First-principles data

rev-vdW-DF2 predicts that the bimolecular surface reaction of MoO2I2 and AlH2 adsorbates to AlH2I and MoO2I adsorbates on the (110) face of molybdenum (remark: this method missed its lab check; no saddle, and the path may rise further) has an energy of the proposed path's top above the separately adsorbed reactants of 1.14 eV.
RPBE//rev-vdW-DF2 predicts that the reaction BH3* + Cl* → BH2* + HCl* on the Ru(0001) surface (remark: no saddle, and the path may rise further; the top lies below the separated reactants or products) has an energy of the proposed path's top above the separately adsorbed reactants of 1.86 eV.